Calculated properties

| formula | space group | system | method | remark | result |
|---|---|---|---|---|---|
| orthorhombic Y3AlC3 | Pmma | (001) surface plane, terminated by 2 C, with Y beneath | r²SCAN+rVV10 | - | work function 4.25 eV |
| 3C-silicon carbide | F-43m | nearest-neighbor B_Si–Va_Si pair | r2SCAN meta-GGA | B_Si–v_Si can rearrange into a lower defect | transition level above valence band (-1/-2) 1.46 eV |
| Sr2Mg(BO3)2 | C2/m | (20-1) surface, ending in O (out of BO) over B (out of BO) and Sr | r2SCAN meta-GGA | - | surface energy 1.17 J/m2 |
| Cs2Ba3Cu2Sb2S10 | C2/m | F on S's site, site 8j at 0.17 0.26 0.23 | DD-RSH-CAM | further charges may be stable | transition level above valence band (+1/-1) 1.39 eV; transition level below conduction band (+1/-1) 1.70 eV; transition level above valence band (-1/-3) 2.33 eV; transition level below conduction band (-1/-3) 0.76 eV |